Calculated properties

Crystal, Symmetry, Functional, Remark, K/μ, Speed of sound (longitudinal) [km s⁻¹], Transverse sound velocity [km s⁻¹], Average sound velocity [km s⁻¹], Debye temperature [K], Minimum phonon thermal conductivity [W/m-K]
C2H5KN3O3PS2, P-1, r²SCAN+rVV10, -, 1.74, 3.79, 2.16, 2.40, 305, 0.82
Co3Sn(PO4)4, "Pm, #6", r²SCAN+U, -, 1.21, 5.62, 3.53, 3.88, 513, 1.4
C40H24CuN6O6, "P-1, #2", r²SCAN+rVV10, -, 3.21, 4.01, 1.88, 2.12, 288, 0.90
HfZrC, C2/m, r2SCAN, "metallic, and in good metals electrons carry most of the heat", 2.84, 4.64, 2.27, 2.55, 296, 0.77
Sr3RuN3, Cmcm, r2SCAN, -, 1.78, 5.13, 2.91, 3.23, 365, 0.88
LaSnB12, Fm-3m, r2SCAN, "metallic, and in good metals electrons carry most of the heat", 1.58, 8.36, 4.90, 5.44, 742, 2.1
YMgPd4Sn2, "R-3m, #166", r2SCAN, "metallic, and in good metals electrons carry most of the heat", 3.26, 4.25, 1.98, 2.23, 253, 0.66
NbPd4Cu, "C2/m, #12", r2SCAN, "metallic, and in good metals electrons carry most of the heat", 2.99, 5.01, 2.41, 2.71, 329, 0.91